Simulation summary

At the r2SCAN meta-GGA level, the (11-20) facet of Pd2Te3 [R-3m] (film thickness 8.2 Å) shows an average nearest-neighbor distance of 2.616 Å, a film thickness (nucleus to nucleus) of 6.417 Å and a shortest nearest-neighbor distance of 2.570 Å.